Simulation summary

Formula & Case & Theory & Remark & TS energy vs. isolated DB⁰ + H2(g) + h⁺ at the Si VBM [eV] \\
\hline
•Si≡Si3 defect near the Al2O3/Si(001) interface & 0.9 Å into the Si from interface 1, the upper (001) face of Si against Al2O3, total charge +1, reaction: Si-H + H in a bond of the channel → bare Si + H2 & HISS & one path at one site in one model; an end point may not be fully relaxed; more than one step, with one saddle converged; the same calculation in HSE06 missed its lab check & 0.18 \\